{"compound": "amorphous In-Ga-Zn oxide (In:Ga:Zn = 4:1:1)", "system": "In atom (bonded to 5 O at 2.04 to 2.54 Å), defect-free, quenched sample 7", "method": "LAK on r²SCAN geometries", "remark": "such values missed their lab check, which had only other elements; a learned potential made the glass", "quadrupole coupling constant C_Q of ¹¹⁵In [MHz]": 171}
{"compound": "Ir(100): cyclo[C(CH2CH3)CH2CH2CH2CH]* → cyclo[C(CH2CH3)CH2CH2CHCH]* + H*", "method": "harmonic transition-state theory on RPBE//rev-vdW-DF2", "log10 of the forward rate coefficient in s⁻¹ at 200 °C": 8.3, "log10 of the forward rate coefficient in s⁻¹ at 300 °C": 9.2, "log10 of the forward rate coefficient in s⁻¹ at 400 °C": 9.8, "300 °C reverse rate constant per site at unit coverages, log10(k/s⁻¹)": 6.0, "base-10 logarithm of the reactive sticking coefficient at 300 °C": -7.7}
{"compound": "α-quartz SiO2", "space_group": "P3_221", "system": "lithium-germanium pair (Li_i–Ge_Si), charge 0, spin 1/2, about C1 symmetry, nucleus: Ge with 4 O at 1.78 to 2.01 Å, part of the defect and with the most spin", "method": "DD-PBE0 on HSE06 geometries", "remark": "this charge is never the stable one; the isotropic part lacks core polarization", "a_iso(⁷³Ge) [MHz]": -842, "⁷³Ge axial hyperfine parameter b (defined by A∥ = a + 2b) [MHz]": -14.5}
{"compound": "alpha-Al2O3", "space_group": "R-3c", "system": "vacancy-zinc pair (Vac_O–Zn_Al), charge 0, spin 1/2, about C1 symmetry, nucleus: Al with 5 O at 1.80 to 1.96 Å, 3.33 Å from the atom with the most spin", "method": "PBEsol on HSE06 geometries", "remark": "the isotropic part lacks core polarization", "isotropic component of the aluminum-27 hyperfine interaction [MHz]": 39.3, "²⁷Al dipolar hyperfine coupling b (A∥ = a_iso + 2b) [MHz]": 5.89}
{"compound": "amorphous InGaZnO4 with 6.9 OH per nm²", "system": "Si atom (in C8H23N2Si; bonded to 2 H and 2 N, and to O of the surface) of reacted SiH2(NEt2)2 (turned into C8H23N2Si (with H from the slab, on Ga and O)), coverage 0.43 per nm²", "method": "r²SCAN ΔSCF on r²SCAN+rVV10 geometries", "remark": "not checked against measurements; one small patch, and a learned potential made the glass; the surface is metastable, as it has a lower form; other products may be lower", "ΔEB(Si 2p3/2) referenced to Si bonded to 2 H and 2 N in gas-phase SiH2(NEt2)2 [eV]": -0.01, "initial-state part of the Si 2p3/2 shift (relative to Si bonded to 2 H and 2 N in gaseous SiH2(NEt2)2) [eV]": 1.01, "final-state (screening) part of the Si 2p3/2 shift (relative to Si bonded to 2 H and 2 N in gaseous SiH2(NEt2)2) [eV]": -1.02}
{"compound": "5-layer stack of BN in Ab Bc Ca Bc Ab stacking", "system": "anion positions in capital letters, lowest atomic plane first", "method": "rev-vdW-DF2", "remark": "not checked against measurements; this method probably binds layers somewhat too strongly", "binding energy per pair of adjacent layers [meV/Å²]": 21.30}
{"compound": "HCOOH* → HCOO* + H* on Mo(321) precovered with 6.3 Br/nm²", "system": "supercell area of 1.11 nm²", "method": "rev-vdW-DF2", "breaking O-H bond distance at the TS [Å]": 1.23, "imaginary frequency of the transition state (magnitude, rigid slab) [cm^-1]": 1122, "transition-state net Bader charge of the adsorbate [e]": -0.40, "ZPVE correction to the forward barrier height [eV]": -0.13}
{"compound": "zircon-type ZrSiO4", "system": "substitutional indium impurity at the silicon site (In_Si)", "method": "r²SCAN with HSE06 band edges", "remark": "such peaks were too low in GaN; this method missed its lab check on levels", "photoluminescence peak energy for radiative recombination of a conduction-band electron with the defect in charge state 0 [eV]": 4.47}
{"compound": "boron in place of an tungsten atom in amorphous Ru46W28N26", "system": "averaged over sites", "method": "RPBE on r²SCAN geometries", "remark": "not checked against measurements; a learned potential made the glass; only 1 site gave a value; sites were chosen for an easy hop of the host's atom", "vacancy-mediated migration barrier into an adjacent W vacancy [eV]": 1.94}
{"compound": "homogeneous gas-phase protolytic reaction between RuO(OH)2F2 and H2O producing RuO(OH)3F and HF", "method": "PBE0-D3(BJ)//ωB97X-D3(BJ)", "remark": "the same calculation in ωB97M-V missed its lab check on activation energies", "ΔH‡(298 K) relative to separated reactants on the singlet surface [kJ mol⁻¹]": 16.9}
{"compound": "InP", "space_group": "F-43m", "system": "ordered alloy with arsenic at a site fraction x = 1/8 on the phosphorus sublattice, In8P7As (F-43m), uncharged cell, stretched in the [111] direction with all other strains free to relax", "method": "GGA-PBEsol", "remark": "not checked against measurements; earlier instabilities weren't tested", "theoretical tensile strength, taken at the first true-stress peak [GPa]": 12.2, "ε_eng at peak tensile stress [%]": 17.5, "ideal tensile strength change (σ_alloy − σ_host)/σ_host [%]": -3.0}
{"compound": "Ti2AlN", "space_group": "P63/mmc", "system": "La migration by the vacancy mechanism, on Al's site, paired with a vacancy of Al", "method": "RPBE on r²SCAN geometries", "remark": "not checked against measurements", "vacancy–solute binding energy, positive for attraction [eV]": 1.04}
{"compound": "am-Ta2O5 with a surface OH concentration of 4.7 per nm²", "system": "C atom (bonded to H, N and C; one of 2 alike) of intact adsorbed pyridine, surface concentration Γ = 0.79 nm⁻²", "method": "HSE06 ΔSCF on r²SCAN+rVV10 geometries", "remark": "not checked against measurements; one small patch, and a learned potential made the glass; the surface is metastable, as it has a lower form", "C 1s CLS vs. C bound to H, N and another C in gas-phase C5H5N [eV]": -0.85}
{"compound": "interfacial Ga in the Mo(110)/SiO2(0001) coincidence interface (crystalline SiO2, α-quartz structure, O-terminated)", "system": "energetically preferred site, 1.19 nm² of interface per solute atom, 17:6 surface cells matched at 4.7°, mismatch strain of -0.9% and -4.3% taken up by SiO2", "method": "r²SCAN", "remark": "an idealized interface, with no sites tried inside the SiO2; the partner has distorted", "r_min(Ga–Mo) measured from the solute [Å]": 2.59, "r_min(Ga–O) measured from the solute [Å]": 3.26, "QTAIM charge of the Ga solute [e]": -0.18, "site volume of the Ga solute from Voronoi tessellation [Å^3]": 16.8}
{"compound": "the reaction Ru(C2H5)Cp(CO)2* → Ru(cyclo[CCHCHCHCH])(C2H5)(CO)2* + H* on Ru(10-15) precovered with 4.1 C2H5 per nm²", "system": "1.69 nm² cell", "method": "r²SCAN+rVV10//rev-vdW-DF2", "remark": "the same calculation in rev-vdW-DF2 missed its lab check on clean surfaces' barriers; the barrier may be far too high, as the path may not begin at the reactant's lowest pose; it binds differently on the clean surface", "transition-state energy relative to that on the clean surface, both referenced to the gas phase [eV]": 1.75}
{"compound": "aqueous cleavage of the Si-Si bond of SiH(OSiH3)2-SiH3 (a cluster model of silicon's native oxide) by HF2⁻ with NH4⁺", "system": "associative route in 1 M pre-associated etchant with 3 extra explicit solvent waters, an alternative to the lowest-lying route located", "method": "r²SCAN-D4/SMD//B3LYP-D4", "remark": "this method missed its lab check", "Gibbs free energy barrier at 25 °C (largest rise from the reactants or any preceding minimum) [kJ mol⁻¹]": 74.4}
{"compound": "bilayer of a-HfO2 on top of a-SiO2", "system": "added O atom (bonded to 1 Si at 1.62 Å and 1 Hf at 1.97 Å with an angle of 149°; 0.7 Å into the amorphous SiO2 from the interface) at interstitial O (charge 0; 0.7 Å into the amorphous SiO2 from the interface) in a stack", "method": "r²SCAN ΔSCF on HSE06 geometries", "remark": "atoms' shifts narrowly missed their lab check; one small model of the interface; includes a wider rearrangement of the stack; atoms move off their sites; includes this model's interface dipole", "O 1s binding energy shift relative to the average inside the defect-free amorphous HfO2 [eV]": 0.62}
{"compound": "monoclinic HfO2", "space_group": "P2_1/c", "system": "hydrogen-tungsten pair (H_i–W_Hf), net magnetization 1 μB (q = -2), 0 μB (q = -3)", "method": "r²SCAN", "remark": "such values missed their lab check", "reorganization energy in charge state -2, from the optimized geometry of charge state -3 [eV]": 0.80, "Huang–Rhys factor for lattice relaxation after the charge-state change -3 → -2, evaluated in charge state -2": 22, "1D effective phonon energy ħΩ, charge -2, -2/-3 CCD [meV]": 28, "reorganization energy in charge state -3, from the optimized geometry of charge state -2 [eV]": 0.73, "Huang–Rhys factor for lattice relaxation after the charge-state change -2 → -3, evaluated in charge state -3": 19, "1D effective phonon energy ħΩ, charge -3, -2/-3 CCD [meV]": 28}
{"compound": "W deposition on an W(110) substrate by thermal ALD with sequential exposures to WF6 and then H2", "system": "doses: 10 Pa for 2 s then 100 Pa for 10 s, with 5 s purges", "method": "a mean-field microkinetic model on rev-vdW-DF2 (worse than guessing on published processes)", "remark": "this model missed its lab check; self-limited growth", "net growth per cycle (GPC) of W at 300 °C [atoms/nm²]": 2.1, "net growth per cycle (GPC) of W at 400 °C [atoms/nm²]": 2.2}
{"compound": "a shorted capacitor of polar (Pca21) ZrO2 (001) between W(110) electrodes", "system": "8 cation planes thick, bcc W strained to fit the film, abrupt single-domain model, polarization counted from cubic fluorite, with 1/2 O removed and 1/2 F added for each outermost cation at its top interface, polarized away from the top interface, at the interface that the polarization points away from", "method": "r²SCAN+rVV10", "remark": "not checked against measurements", "areal density of contacts between fluorine in the film and tungsten in the electrode [per nm²]": 3.8, "shortest distance from a film fluorine atom to an electrode tungsten atom [Å]": 2.08, "avg. contact length, film F to electrode W [Å]": 2.12, "areal density of contacts between oxygen in the film and tungsten in the electrode [per nm²]": 7.5, "shortest distance from a film oxygen atom to an electrode tungsten atom [Å]": 2.09, "avg. contact length, film O to electrode W [Å]": 2.16}
{"compound": "interstitial H in amorphous In-Si oxide (In:Si = 14:1)", "system": "152-atom sample no. 2", "method": "r²SCAN", "remark": "a learned potential made the glass; not checked against measurements; the RPA puts such levels lower in energy", "level depth EC − ε(+1/-1) with each charge at its own most stable site (charge -1 limited to the hydride form) [eV]": -1.43}
{"compound": "amorphous gallium zinc oxide with an atomic Ga:Zn ratio of 1:2", "system": "O atom (of a hydroxyl; neighbours Ga at 1.83 Å (which has 4 O), Zn at 1.98 Å (4 O); H at 1.002 Å; 1.0 Å from the defect) at an O vacancy holding two H (charge +2; as one H on metal and a hydroxyl; the missing O was bonded to 2 Ga and 1 Zn; nearest metals Ga at 1.9 Å, Ga at 1.9 Å, Ga at 2.9 Å, Zn at 3.0 Å and Zn at 3.3 Å)", "method": "r²SCAN", "remark": "such values missed their lab check; a learned potential made the glass", "¹⁷O quadrupole coupling constant (C_Q) [MHz]": 5.60, "quadrupolar asymmetry parameter ηQ": 0.58}
{"compound": "pristine TiN (100) facet", "system": "N atom (in C9H24N3Zr; bonded to 2 C and Zr) of the adsorbed product of the step Zr(NEtMe)4 → Zr(NEtMe)3* + NEtMe*, surface concentration Γ = 0.86 nm⁻²", "method": "r²SCAN ΔSCF on r²SCAN+rVV10 geometries", "remark": "not checked against measurements; the product may have lower forms; the hole is probably overscreened in this small cell", "core-level N 1s binding-energy shift (relative to N bonded to 2 C and Zr in gaseous Zr(NEtMe)4, after adding the adsorbate-free surface's work function) [eV]": -1.09, "final-state (screening) part of the N 1s shift (relative to N bonded to 2 C and Zr in gaseous Zr(NEtMe)4, after adding the adsorbate-free surface's work function) [eV]": -1.71}
{"compound": "isolated Bi atom adsorbed at the B-type ledge of Ag(111) (triangular microfacet geometry)", "method": "GGA-PBEsol", "adsorption energy difference between the foot of the step and the terrace (step minus terrace, negative if the step is favored) [eV]": -0.629}
{"compound": "monoclinic ZrO2", "system": "strontium-niobium pair (Sr_Zr–Nb_Zr), charge -2, spin 1/2, about C1 symmetry, nucleus: Zr with 7 O at 1.99 to 2.31 Å, 3.92 Å from the atom with the most spin", "method": "DD-PBE0 on HSE06 geometries", "remark": "not checked against measurements", "e²qQ/h (⁹¹Zr) [MHz]": -34.9}
{"compound": "ZrHfO4", "space_group": "Pc", "system": "substitutional titanium impurity at the hafnium site (Ti_Hf), net magnetization 0 μB (q = 0), 1 μB (q = -1)", "method": "HSE", "remark": "the host also self-traps holes; such barriers missed their lab check, and real ones can be far lower", "classical hole-capture energy barrier from the crossing of the configuration-coordinate curves, initial charge -1 [eV]": 2.23, "hole capture barrier from Marcus theory (initial charge state -1) [eV]": 1.55}
{"compound": "amorphous gallium zinc oxide with an atomic Ga:Zn ratio of 2:1", "system": "Zn atom (bonded to 3 O at 1.86 to 1.90 Å), quenched structure 8, no defects", "method": "r²SCAN with semicore states", "remark": "such values missed their lab check; a learned potential made the glass", "⁶⁷Zn C_Q [MHz]": 59.5}
{"compound": "clean InAs(110)", "system": "reaction Te (adatom) + As (top layer) → Te (top layer) + As (adatom) (an adatom's exchange into the top layer), 1.57 nm² cell", "method": "r²SCAN+rVV10", "remark": "not checked against measurements", "reaction energy [eV]": 0.14}
{"compound": "zinc-blende GaP", "space_group": "F-43m", "system": "substitutional osmium impurity at the gallium site (Os_Ga), charge 0, spin 1/2, about C3v symmetry, nucleus: Ga with 4 P at 2.36 Å, 7.78 Å from the atom with the most spin, mean of 3 alike", "method": "HSE", "remark": "the isotropic part lacks core polarization", "Fermi contact term for ⁶⁹Ga [MHz]": 20.4, "b(⁶⁹Ga) (axial hf term, A∥ = a + 2b) [MHz]": 0.95}
{"compound": "wurtzite AlN", "system": "substitutional gold impurity at the aluminum site (Au_Al), charge +1, spin 3/2, about C3v symmetry, nucleus: Al with 4 N at 1.87 to 1.91 Å, 3.15 Å from the atom with the most spin, mean of 3 alike", "method": "HSE", "²⁷Al quadrupolar coupling constant [MHz]": 5.27, "electric field gradient asymmetry parameter": 0.40, "net unpaired spin inside the atomic Voronoi polyhedron [electrons]": 0.004, "Ns↑ − Ns↓ in the atom's PAW sphere [electrons]": -0.001, "atomic p spin population ρp (PAW sphere) [electrons]": -0.001, "atomic d spin population ρd (PAW sphere) [electrons]": 0.003}
{"compound": "ferroelectric NbLiO3", "space_group": "R3c", "system": "substitutional barium impurity at the lithium site (Ba_Li)", "method": "DD-RSH-CAM", "remark": "a further charge may be stable; this method missed its lab check", "highest stable defect charge state [e]": 1, "lowest stable charge state [e]": 0.00}
{"compound": "gas-phase oxygen transfer MoCp(CO)(NO) + N2O → MoOCp(CO)(NO) + N2", "method": "ωB97M-V//ωB97X-D3(BJ) (ωB97X-V for some structures)", "ratio of the Eckart tunneling-corrected to the uncorrected rate constant for the highest TS at 100 °C": 1, "ratio of the Eckart tunneling-corrected to the uncorrected rate constant for the highest TS at 200 °C": 1, "ratio of the Eckart tunneling-corrected to the uncorrected rate constant for the highest TS at 300 °C": 1, "ratio of the Eckart tunneling-corrected to the uncorrected rate constant for the highest TS at 400 °C": 1}